Simulation summary

1. ordered W0.5Mo0.5 (Cmmm): DFT (r2SCAN) plasma energy 7.9 eV, root mean square Fermi speed 0.91 ×10⁶ m/s, states of both spins at Fermi level 0.46 per eV per atom, electron phonon coupling lambda 0.33, transport electron phonon coupling 0.32, phonon energy below which half of the transport coupling lies 22 meV
2. SnCuBiS4 (Imma): DFT (r2SCAN) vibrational free energy (50 K) 31 meV/atom, vibrational free energy (100 K) 26 meV/atom, vibrational free energy (200 K) 6 meV/atom, vibrational free energy (298 K) -25 meV/atom, vibrational free energy (600 K) -163 meV/atom, vibrational free energy (1000 K) -405 meV/atom